Within r²SCAN+rVV10, amorphous Sb39Ge22Se39 (remark: a learned potential made the glass) is found to have a harmonic c_V at 500 K of 0.261 J/g·K and a harmonic c_V at 600 K of 0.262 J/g·K.

Within HSE, an Al dopant on a Ga site in glassy Ga40O60 (at.%) (remark: this method failed its lab check; a learned potential made the glass; the carrier often lies away from the defect) is found to have a standard deviation of the (+1/0) charge transition level above the VBM across sites of 0.18 eV.

glassy 28.2La2O3·35.9HfO2·35.9SrO was studied in r²SCAN+rVV10 (remark: a learned potential made the glass), where its ion-clamped dielectric constant equals 3.98 and its static dielectric constant (electronic + ionic) equals 21.3.

glassy Ge13Si20Sb25Se42 was studied in r²SCAN+rVV10 (remark: a learned potential made the glass), where its mean Z*_Ge equals 1.02 e, its mean Z*_Sb equals 0.41 e, its mean Z*_Se equals -1.55 e and its mean Z*_Si equals 1.95 e.